DFT results

When tetragonal HfRhIrIn [I-4m2, tetragonal] is calculated with DFT (r2SCAN), the EFG Vzz (Hf) is -3.38 ×10²¹ V/m², the absolute value of eQV_zz/h at the hafnium nucleus is 275 MHz, the highest pure quadrupole resonance frequency of hafnium is 59.0 MHz and the EFG Vzz (Rh) is 0.32 ×10²¹ V/m².
When Sc2Au [Pnma] is calculated with DFT (r2SCAN), the EFG Vzz (Au) is 23.8 ×10²¹ V/m², the asymmetry parameter of the electric field gradient at Au is 0.66, the absolute value of eQV_zz/h at the gold nucleus is 315 MHz and the highest pure quadrupole resonance frequency of gold is 169 MHz.
We ran r²SCAN+rVV10 on triclinic SrHgCl6 [P-1, triclinic] and found that its EFG Vzz (Hg) is -47.1 ×10²¹ V/m² and its asymmetry parameter of the electric field gradient at Hg is 0.37.
When tetragonal Pt2TaGa [P4/mmm, tetragonal] is calculated with DFT (r2SCAN), the EFG Vzz (Pt) is 2.24 ×10²¹ V/m², the asymmetry parameter of the electric field gradient at Pt is 0.00, the EFG Vzz (Ta) is 3.34 ×10²¹ V/m², the absolute value of eQV_zz/h at the tantalum nucleus is 256 MHz and the highest pure quadrupole resonance frequency of tantalum is 54.9 MHz.
When tetragonal Rh4Ir4Pt [I4/mmm, tetragonal] is calculated with DFT (r2SCAN), the EFG Vzz (Pt) is -2.72 ×10²¹ V/m² and the asymmetry parameter of the electric field gradient at Pt is 0.00.
We ran DFT (r2SCAN) on orthorhombic ZrFeIr [Imma, orthorhombic] and found that its EFG Vzz (Ir) is -21.2 ×10²¹ V/m², its asymmetry parameter of the electric field gradient at Ir is 0.23, its absolute value of eQV_zz/h at the iridium nucleus is 417 MHz and its highest pure quadrupole resonance frequency of iridium is 211 MHz.
When hexagonal Hf4AuInN2 [P-6m2, hexagonal] is calculated with DFT (r2SCAN), the EFG Vzz (Au) is -54.1 ×10²¹ V/m², the asymmetry parameter of the electric field gradient at Au is 0.00, the absolute value of eQV_zz/h at the gold nucleus is 716 MHz and the highest pure quadrupole resonance frequency of gold is 358 MHz.
We ran DFT (r2SCAN) on rhombohedral La2Pt6ZnB [R-3m, rhombohedral] and found that its EFG Vzz (Pt) is -24.8 ×10²¹ V/m² and its asymmetry parameter of the electric field gradient at Pt is 0.29.
When orthorhombic La5CoAu2 [Pbam, orthorhombic] is calculated with DFT (r2SCAN), the EFG Vzz (Au) is 27.2 ×10²¹ V/m² and the asymmetry parameter of the electric field gradient at Au is 0.60.
When monoclinic Ba5IrBr5 [C2/m, monoclinic] is calculated with r²SCAN+rVV10, the EFG Vzz (Ir) is 44.4 ×10²¹ V/m², the asymmetry parameter of the electric field gradient at Ir is 0.18, the absolute value of eQV_zz/h at the iridium nucleus is 876 MHz and the highest pure quadrupole resonance frequency of iridium is 440 MHz.
When orthorhombic La6PtZn5 [Cmmm, orthorhombic] is calculated with DFT (r2SCAN), the EFG Vzz (Pt) is -6.75 ×10²¹ V/m² and the asymmetry parameter of the electric field gradient at Pt is 0.47.
When orthorhombic SmIr2B2 [Fddd, orthorhombic] is calculated with DFT (r2SCAN), the EFG Vzz (Ir) is 22.4 ×10²¹ V/m², the asymmetry parameter of the electric field gradient at Ir is 0.29, the absolute value of eQV_zz/h at the iridium nucleus is 442 MHz and the highest pure quadrupole resonance frequency of iridium is 224 MHz.
We ran DFT (r2SCAN) on orthorhombic La5Bi [Cmmm, orthorhombic] and found that its EFG Vzz (Bi) is 12.2 ×10²¹ V/m², its asymmetry parameter of the electric field gradient at Bi is 0.21, its absolute value of eQV_zz/h at the bismuth nucleus is 124 MHz and its highest pure quadrupole resonance frequency of bismuth is 20.6 MHz.
We ran DFT (r2SCAN) on tetragonal YOs2Si2 [I4/mmm, tetragonal] and found that its EFG Vzz (Os) is 18.4 ×10²¹ V/m², its asymmetry parameter of the electric field gradient at Os is 0.00, its absolute value of eQV_zz/h at the osmium nucleus is 382 MHz and its highest pure quadrupole resonance frequency of osmium is 191 MHz.
When hexagonal ZrIr3B4 [P63/m, hexagonal] is calculated with DFT (r2SCAN), the EFG Vzz (Ir) is 10.3 ×10²¹ V/m² and the asymmetry parameter of the electric field gradient at Ir is 0.47.
When orthorhombic FrAuTl2 [Cmcm, orthorhombic] is calculated with DFT (r2SCAN), the EFG Vzz (Au) is 14.6 ×10²¹ V/m², the asymmetry parameter of the electric field gradient at Au is 0.68, the absolute value of eQV_zz/h at the gold nucleus is 193 MHz and the highest pure quadrupole resonance frequency of gold is 104 MHz.